Simulation summary

Within r2SCAN+rVV10, Ga-doped polar orthorhombic Hf0.5Zr0.5O2 (Pca2₁) with Ga on 6.25% of cation sites and charge-compensating vacancies on 1.56% of O sites (lattice-matched to the polar phase's (001) plane under -2% biaxial strain, own minimum-energy orientation, cation disorder from a single Hf15Zr15Ga2O63 SQS) is found to have an effective coordination number of Ga of 5.1, a mean bond length of Ga of 1.970 Å, an effective coordination number of Hf of 6.7, a mean bond length of Hf of 2.127 Å, an effective coordination number of Zr of 6.5 and a mean bond length of Zr of 2.135 Å. Within r2SCAN+rVV10, hexagonal wurtzite GaN ((0001)-oriented film, -1% biaxial strain) is found to have an effective coordination number of Ga of 4.0, a mean bond length of Ga of 1.934 Å, an effective coordination number of N of 4.0 and a mean bond length of N of 1.934 Å.